When Au2AgSn3 [P-3m1] (on the lattice of Au2CuSn3) is calculated with r²SCAN+SOC, the density of states within about 0.4 eV of the Fermi energy is 0.300 states/eV per atom.

When MnAu [Pm-3m] (on the lattice of MnPd) is calculated with LDA, the density of states within about 0.4 eV of the Fermi energy is 0.692 states/eV per atom and the maximum local spin moment is 3.236 μB. When unstrained MnAu (CsCl type, tetragonally distorted at room temperature, P4/mmm) is measured, the ordered moment is 4.6 μB (for Mn, extrapolated to 0 K).